* tetragonal intermetallic RuRh4Al5 [P4/mmm, tetragonal]: GGA-PBEsol frequency of the lowest Γ-point optical mode (negative values denote imaginary frequencies) 80.89 1/cm